First-principles data

## Si(100)-(2×1), with one H on each dimer atom, band of the scissor of CH2 bonded to C and N (mixed with the antisymmetric deformation of CH3 bonded to C; antisymmetric deformation of CH3 bonded to N; 2 modes per cell) at the reacting site after the step Si-H* + Hf(NEtMe)4 → Si-Hf(NEtMe)3* + HNEtMe, 1.2 nm² cell
PBEsol results
remark: the product may have lower forms
intensity-weighted band centre (harmonic): 1416 cm-1

## theta-Al2O3 [C2/m], vacancy of Al, charge +2, spin 3/2, on the Al site with 4 O at a mean 1.77 Å, about C1 symmetry, nucleus: O with 2 Al at 1.90 Å, with the most spin
DD-PBE0 on HSE06 geometries results
remark: a lower, rearranged state exists; the state is in doubt; the ground state is unsure
isotropic ¹⁷O HFCC: -17.0 MHz
axial component of the ¹⁷O hyperfine tensor, (A∥ − A_iso)/2: -45.1 MHz
¹⁷O quadrupole coupling constant: -16.0 MHz
local spin population from Voronoi analysis: 0.930 electrons

## gaseous Ga2Cl4H2 in the saturated vapor over solid Ga2Cl4H2, molecular crystal, space group C2/c, 2 formula units per primitive cell
PBE0-D4//rev-vdW-DF2 results
remark: the same calculation in rev-vdW-DF2 missed its lab check on differences between like compounds; melting and decomposition are ignored; a very soft mode may overstate the entropy and pressure
yi at T_sat(1 Torr): 0.98

## α-quartz silicon(IV) oxide [P3_221], Au_{i}, charge +2, spin 1/2, about C2 symmetry, nucleus: O with 2 Si at 1.62 to 1.66 Å, 2.58 Å from the atom with the most spin, mean of 2 alike
DD-PBE0 on HSE06 geometries results
isotropic ¹⁷O HFCC: -21.9 MHz
axial component of the ¹⁷O hyperfine tensor, (A∥ − A_iso)/2: -4.89 MHz
¹⁷O quadrupole coupling constant: -5.22 MHz
local spin population from Voronoi analysis: 0.027 electrons

## reaction MoOCl(OH)(g) + e⁻ → MoCl(OH)⁻(g) + O(g)
PBE0-D3(BJ)//ωB97X-D3(BJ) results
remark: not checked against measurements
thermodynamic threshold (T = 0 K): 5.00 eV

## amorphous mixed oxide of indium, gallium and zinc in the atomic proportions 1:4:1, Zn atom (bonded to 5 O; 3.84 Å from the defect) at an O vacancy holding one H (charge -1; as H on metal; the missing O was bonded to 1 In and 2 Ga; nearest metals Ga at 1.5 Å, In at 1.6 Å, Ga at 2.3 Å, Ga at 3.3 Å and Zn at 3.6 Å)
r2SCAN results
remark: such values missed their lab check; a learned potential made the glass; metals trap two of the electrons, and in HSE06 such forms are almost never as stable as charge +1
C_Q (e²qQ/h) of ⁶⁷Zn: -16.5 MHz
asymmetry ηQ of the quadrupole coupling tensor: 0.55

## 2H-WSe2 [P63/mmc], Cr on W's site
r2SCAN+rVV10 with HSE06 band edges results
remark: a lower state may be missing; such peaks were too low in GaN; this method missed its lab check on levels
free-to-bound emission peak (radiative hole capture, initial q = -1): 0.89 eV

## aqueous Ge-Si scission with HF2⁻ as the etching species (Ge(GeH3)2(OH)-SiH3 cluster for SiGe), with 3 extra water molecules treated explicitly, 1 mol L⁻¹ etchant, direct pathway involving no adduct
ωB97M-V/SMD//B3LYP-D4 results
remark: this method missed its lab check
ΔGRC relative to isolated reactants (T = 25 °C): 20.7 kJ mol⁻¹
G(TS1) − G(separated reactants) for Ge-F formation and Ge-Si cleavage at 25 °C: 145.3 kJ mol⁻¹
ΔG(separated reactants → intermediate) at 25 °C, with the bond cleaved and a new substituent on the central atom: 135.7 kJ mol⁻¹
G(TS2) − G(separated reactants) for H transfer at 25 °C: 141.9 kJ mol⁻¹
relative Gibbs energy of the post-reaction complex (25 °C, separated reactants as zero): -4.0 kJ mol⁻¹